bare W(110) versus amorphous Si3N4 with 4.3 NH2 and 4.3 NH per nm², initial uptake of HfCl4 after the inhibitor isopropanol (100 Pa; a full layer wherever it stays), precursor at 10 Pa by transition-state theory on optB88-vdW//r2SCAN+rVV10 (no better than guessing on published processes) (remark: r2SCAN+rVV10 missed its lab check on sticking probabilities; first steps on ideal surfaces, not a film's selectivity; one patch of a glass that a learned potential made; the slab has a lower form; this approach missed its lab check on selectivity; uptake on Si3N4 is rough; uptake on W(110) is rough) -> log10 of the relative uptake rate on W(110) versus Si3N4 at 150 °C -12.2